low-density amorphous InGaZnO4 (5.53 g/cm³), Ga atom (bonded to 4 O; 3.26 Å from the defect) at interstitial H (charge -1; as a hydroxyl; nearest metals Zn at 2.4 Å, Zn at 2.5 Å, Zn at 2.7 Å, In at 3.2 Å and Ga at 3.3 Å)
functional: HSE06 on r2SCAN geometries
remark: such values missed their lab check; a learned potential made the glass; it may ionize in a larger cell; metals trap two of the electrons, and in HSE06 such forms are almost never as stable as charge +1; includes a lasting rearrangement of the glass
quadrupole coupling C_Q of ⁷¹Ga: -19.2 MHz

amorphous HfO2 with 6.7 OH per nm², reaction O-H* + HfCl4 → O-HfCl3* + HCl at a full inhibitor layer of hexanethiol (bound by HexSH + OH* → C6H13S* + H2O; 4.2 per nm²), 1.19 nm² cell, gas at 10 Pa
functional: transition-state theory on r2SCAN+rVV10
remark: not checked against measurements; from a constrained structure, not a true saddle; one patch of a glass that a learned potential made; the separated products may be too high; the true top may be higher; with estimated vibrations
log10 of the net rate per site in s⁻¹, ignoring competing reactions (150 °C): -5.3
log10 of the net rate per site in s⁻¹, ignoring competing reactions (250 °C): -4.6
log10 of the net rate per site in s⁻¹, ignoring competing reactions (350 °C): -4.0

amorphous 10:1:1 indium-gallium-zinc oxide, In atom (bonded to 5 O; to 6 O without the defect; 2.35 Å from the defect) at an O vacancy holding one H (charge +1; as H on metal; the missing O was bonded to 3 In; nearest metals In at 2.1 Å, In at 2.2 Å, In at 2.3 Å, In at 3.5 Å and In at 3.8 Å)
functional: LAK on r2SCAN geometries
remark: such values missed their lab check, which had only other elements; a learned potential made the glass; the sign means little, as η is near 1
quadrupole coupling C_Q of ¹¹⁵In: 176 MHz

ferroelectric o-phase (Pca21) Hf0.5Zr0.5O2 (001) layer between two grounded O-terminated RuO2 (100) contacts, 4 cation planes thick, ordered alloy, rutile RuO2 strained to fit the film, abrupt single-domain model, polarization counted from cubic fluorite
functional: r2SCAN+rVV10
remark: not checked against measurements
lower principal strain of the electrode to fit the film (positive if tensile): -4.0 %
higher principal strain of the electrode to fit the film (positive if tensile): -1.3 %

gas-phase fragmentation [FeI2(CO)2]⁺ (rearranged structure) → I⁺ + FeI(CO)2
functional: ωB97M-V//ωB97X-D3(BJ)
remark: not checked against measurements; includes a large, rough spin-orbit shift; spin-contaminated
dissociation energy at 0 K: 3.73 eV

the gas-phase reaction SiI4 → SiI3 + I
functional: ωB97M-V//PBE0-D3(BJ)
bond dissociation enthalpy at 298 K: 262.9 kJ/mol
Gibbs energy of reaction at 298 K and 1 bar: 217 kJ/mol
Gibbs energy of reaction at 500 K and 1 bar: 184 kJ/mol
Gibbs energy of reaction at 700 K and 1 bar: 152 kJ/mol

bare Ru(0001), reaction [C5H6O2]H* + HfCp(NMe2)3 → [C5H6O2]Hf(C5H5)(NMe2)2* + HNMe2 (HfCp(NMe2)3 = (cyclopentadienyl)tris(dimethylamido)hafnium) at a full inhibitor layer of acetylacetone (enol) (bound by Hacac → C5H7O2* + ½ H2; 2.5 per nm²), less one molecule per cell,, 1.57 nm² cell, gas at 10 Pa
functional: transition-state theory on rev-vdW-DF2//r2SCAN+rVV10
remark: not checked against measurements; with estimated vibrations
Arrhenius activation energy of the reaction from the adsorbed state (250 °C): 0.10 eV
log10 of the rate constant of the reaction from the adsorbed state in s⁻¹ (250 °C): 7.4
log10 of the reverse rate constant in s⁻¹ (250 °C): 8.5
log10 of the reaction probability per collision (250 °C): -3.7

single gas-phase pair of neutral Na and Mn atoms, lowest electronic state identified
functional: scalar-relativistic r2SCAN
energy of the next electron configuration found above the lowest (0.15 Å apart): 0.54 eV
energy of the next electron configuration found above the lowest (0.25 Å apart): 0.94 eV
energy of the next electron configuration found above the lowest (0.3 Å apart): 0.07 eV
energy of the next electron configuration found above the lowest (0.6 Å apart): 0.78 eV
energy of the next electron configuration found above the lowest (0.7 Å apart): 0.74 eV
energy of the next electron configuration found above the lowest (1 Å apart): 0.26 eV

second transition state in the aqueous cleavage of the Si-N bond of Si(OH)3-NH2 (a cluster model of silicon nitride) by acid hydrolysis with H3O⁺, 6 further explicit waters, etchant at 1 mol/L, associative path; at this point: H transfer
functional: B3LYP-D4/C-PCM
Si-N distance (bond to the leaving group): 1.936 Å
magnitude of the imaginary frequency: 436 cm-1

clean p(2×2)-reconstructed Si(100) surface with asymmetric dimers, band of the antisymmetric C-H stretch of CH3 bonded to N (the lower in wavenumber of 2 such; 2 modes per cell) at the reacting site after the step SiMe3(NMe2) → SiMe3* + NMe2*, 1.2 nm² supercell
functional: DFT (PBEsol)
remark: not checked against measurements; the product may have lower forms; rough, from few k-points
infrared intensity (per cell, summed over both in-plane directions): 120 km/mol

self-trapped holes (a peroxide at charge +2) in amorphous In-Ga oxide (In:Ga = 3:1), on atoms within a few Å of an O site at the top of the valence band, originally bonded to Ga at 1.90 Å, In at 2.13 Å, In at 2.18 Å
functional: HSE06 hybrid DFT
remark: a learned potential made the glass; not checked against measurements, and a related check on crystals missed; a single hole may be bound too weakly; one site in one model; includes a lasting rearrangement of the glass
effective correlation energy U: -0.66 eV

4H-carborundum, W_i center, 4H polytype, charge 0, atom: Si with 4 C at 1.78 to 1.88 Å, 4.0 Å from the defect
functional: PBEsol ΔSCF on r2SCAN geometries
remark: such values missed their lab check; the frozen core may make Si's shifts 10 to 20% too large
core-level Si 2p binding-energy shift (relative to the same site in the perfect crystal): -0.23 eV
core-level Si 2p binding-energy shift (relative to the mean over Si's sites in the perfect crystal): -0.25 eV

dissociative ionization of gaseous InH2(AsH3) to InH2⁺ + AsH3 + 2e⁻ by electron impact
functional: CCSD(T)//ωB97X-D3(BJ)
remark: not checked against measurements
thermochemical threshold energy at 0 K: 6.92 eV

fluorinated (0001)-oriented alpha-phase Al2O3, fluorine areal density 15.3×10¹⁴ cm⁻², ligand transfer F* + SiCl4 → Cl* + SiFCl3, which hands Cl to a top Al atom (originally bonded to 3 O and 3 F), surface unit cell of 1.37 nm²
functional: ωB97M-V//r2SCAN+rVV10
remark: not checked against measurements; a surface atom is also pulled from its site; the product has a lower form
reaction energy (from the separated reactants to the separated products): 2.22 eV
desorption energy of the gaseous product: 0.50 eV

HfCl4 adsorbed on bare Cu(100), coverage 0.99 per nm², intact
functional: r2SCAN+rVV10
shortest bond from adsorbate Hf to surface Cu: 2.42 Å
shortest bond from adsorbate Cl to surface Cu: 2.42 Å
largest change in Hf-Cl bond length on adsorption: 0.148 Å

gas-phase dissociation Sn(OtBu)4⁻ → Sn(OtBu)3⁻ + OtBu
functional: ωB97M-V//ωB97X-D3(BJ)
remark: not checked against measurements
dissociation energy at 0 K: 1.34 eV

one Na atom on free-standing single-layer h-BN from which one hexagonal ring of six atoms is removed
functional: r2SCAN+rVV10
remark: this method missed its lab check
binding energy (at its deepest site, against the free atom, positive if bound): 3.28 eV
energy relative to bulk Na (at its deepest site): -2.15 eV
energy relative to an adatom on the pristine sheet (at its deepest site): -3.14 eV

non-crystalline In-Zn oxide of metal composition In:Zn = 1:5, Zn atom (neighbours O at 1.86, 1.91, 1.98 and 2.09 Å; H at 1.81 Å; nearest metal In at 2.90 Å; 1.81 Å from the defect) at interstitial H (charge 0; as H on metal; nearest metals Zn at 1.8 Å, In at 2.0 Å, Zn at 2.8 Å, Zn at 2.9 Å and Zn at 3.0 Å)
functional: LAK on r2SCAN geometries
remark: a learned potential made the glass; the structure isn't a minimum in HSE06; this form is never the stable one in HSE06
net s spin on the atom (in its PAW sphere): -0.012 electrons
net p spin on the atom (in its PAW sphere): -0.009 electrons
net d spin on the atom (in its PAW sphere): 0.079 electrons

amorphous 1:3:2 indium-gallium-zinc oxide, Ga atom (bonded to 4 O; 3.71 Å from the defect) at an O vacancy holding two H (charge +2; as one H on metal and a hydroxyl; the missing O was bonded to 2 In and 1 Ga; nearest metals Ga at 1.9 Å, In at 2.1 Å, In at 2.2 Å, Ga at 3.2 Å and Ga at 3.2 Å)
functional: LAK on r2SCAN geometries
remark: such values missed their lab check; a learned potential made the glass
quadrupole coupling C_Q of ⁷¹Ga: 15.6 MHz

[WO4]²⁻(aq) + HF(aq) ⇌ [WO3F(OH)]²⁻(aq)
functional: ωB97M-V/SMD//B3LYP-D4 with no outer waters
remark: not checked against measurements, and ωB97M-V/SMD's mean absolute error on binding constants is 8.1 log units
log10 of the equilibrium constant at 25 °C: 4.7
standard Gibbs energy of reaction at 25 °C: -26.6 kJ/mol

Sc(Me-amd)Cp2 adsorbed on Al/Sc-terminated Al3Sc(111), Me-amd: N,N'-dimethylacetamidinate
functional: detailed balance with unit sticking on r2SCAN+rVV10//rev-vdW-DF2
remark: the same calculation in rev-vdW-DF2 missed its lab check on binding energies
log10 of the desorption rate constant in s⁻¹ (200 °C): 6.3
log10 of the desorption rate constant in s⁻¹ (300 °C): 8.5
log10 of the desorption rate constant in s⁻¹ (400 °C): 10.0

NH2/NH-terminated amorphous Si3N4 (4.3 NH2/nm², 4.3 NH/nm²), MoO2Cl2 adsorbed on a full inhibitor layer of methanesulfonic acid (bound by MeSO3H + NH2* → CH3SO3* + NH3; 3.4 per nm²), 1.16 nm² surface unit cell, gas-phase pressure of 10 Pa
functional: transition-state theory on HSE06-D3(BJ)//r2SCAN+rVV10
remark: not checked against measurements; one patch of a glass that a learned potential made; the slab has a lower form; with estimated vibrations
log10 of the equilibrium fractional coverage by the intact molecule, ignoring reactions (400 °C): -7.0

amorphous In-Ga-Zn oxide (In:Ga:Zn = 3:1:1), O atom (bonded to 4 In at 2.14 to 2.31 Å), defect-free, quenched sample 2
functional: r2SCAN with semicore states
remark: such values missed their lab check; a learned potential made the glass
quadrupole coupling C_Q of ¹⁷O: 1.64 MHz

bare Mo(110), surface Mo atom (bonded to 10 Mo, and to N of the adsorbate; 0.1 Å above the adsorbate-free surface's top heavy atom) beside intact adsorbed pyridine, coverage 0.89 per nm²
functional: PBEsol ΔSCF on r2SCAN+rVV10 geometries
remark: its lab check passed, but had no case like this
core-level Mo 3d5/2 binding energy (from the Fermi level, calibrated to one measured line): 227.94 eV
core-level Mo 3d5/2 binding-energy shift (relative to the substrate's own line): 0.04 eV

MoO(NH3)(OH)* dissociation to MoO2(NH3)* and H* on the Mo/N termination of β-Mo2N(001)
functional: harmonic transition-state theory on optB88-vdW//rev-vdW-DF2
remark: the same calculation in rev-vdW-DF2 missed its lab check on barriers
log10 of the forward rate constant in s⁻¹ (200 °C): 6.1
log10 of the forward rate constant in s⁻¹ (300 °C): 7.3
log10 of the forward rate constant in s⁻¹ (400 °C): 8.2
log10 of the backward rate constant in s⁻¹ (300 °C, per site at unit coverages): 0.9

gas-phase ion-pair formation e⁻ + MoCpMe2 → MoCpMe⁺ + CH3⁻ + e⁻
functional: B2GP-PLYP-D3(BJ)//ωB97X-D3(BJ)
remark: not checked against measurements; a ground state's spin is unsure
thermochemical threshold energy at 0 K: 8.47 eV

non-crystalline In-Zn oxide of metal composition In:Zn = 5:1, In atom (bonded to 6 O at 2.10 to 2.36 Å), melt-quench model no. 1, without defects
functional: HSE06 on r2SCAN geometries
remark: such values missed their lab check, which had only other elements; a learned potential made the glass
quadrupole coupling C_Q of ¹¹⁵In: 202 MHz

InP (F-43m), As on P's site at the coherent twin boundary on (111), a rotation twin, charge 0
functional: HSE06 on r2SCAN geometries (VASP)
remark: not checked against measurements
segregation energy (on the site nearest the fault plane, negative if bound): 0.000 eV

clean W(110), reaction MoOCl4 → MoOCl3* + Cl* at a full inhibitor layer of acetic acid (bound by AcOH → C2H3O2* + ½ H2; 7.4 per nm²), 1.48 nm² surface unit cell
functional: optB88-vdW//r2SCAN+rVV10
remark: not checked against measurements; the inhibitors move aside, over an unknown barrier
reaction energy (from the separated reactants to the adsorbed products): -0.92 eV

gas-phase reaction SeH(OH) → SeH + OH
functional: a collision-limit estimate on CCSD(T)//PBE0-D3(BJ)
remark: not checked against measurements
log10 of an upper bound on the high-pressure rate constant in s⁻¹ (200 °C): -11.3
log10 of an upper bound on the high-pressure rate constant in s⁻¹ (300 °C): -6.5
log10 of an upper bound on the high-pressure rate constant in s⁻¹ (400 °C): -3.0

aqueous species Ru(NH3)2(H2O)4³⁺, octahedral, spin multiplicity 2
functional: B3LYP-D4/C-PCM with no outer waters
bond length from Ru to ammonia: 2.070 Å
shortest bond length from Ru to water: 2.030 Å
longest bond length from Ru to water: 2.116 Å

single-atom H adsorbate on free-standing penta-PdSe2 monolayer
functional: rev-vdW-DF2
remark: not checked against measurements
binding energy of the free neutral atom to the sheet (positive if bound): 1.43 eV